Formula; Space group; Case; Method; Calculated minimum vertical band gap [eV]; measured
zinc-blende GaN(110) surface; F-43m, #216; 9.7 Å film; HSE06@PBE; 2.633; bulk GaN (zincblende, F-43m): band gap 3.3 eV (0 K)